First-principles data

- Mn2Co21B6 in Fm-3m, at 6 GPa: PBEsol+DMFT largest local d moment surviving at long times in the paramagnet 3.248 Bohr magnetons, largest instantaneous d-electron local moment 3.503 Bohr magnetons
- VRe<sub>8</sub> in #139, with the lattice vectors of VW<sub>8</sub>: PBEsol+DMFT largest local d moment surviving at long times in the paramagnet 0.176 Bohr magnetons, largest instantaneous d-electron local moment 1.754 Bohr magnetons, quasiparticle mass renormalisation 1.034